DFT results

Task: estimate the r²SCAN+rVV10 result for H2O adsorbed on a full inhibitor layer of hexanethiol (bound by HexSH → C6H13S* + ½ H2; 6.1 per nm²) on bare (110) face of tungsten (supercell area of 1.48 nm²) (remark: this method missed its lab check on layers' densities and losses; includes a rearrangement of the surface; the reference surface relaxed to a lower form).
Answer: adsorption energy of the intact molecule, negative when bound -0.16 eV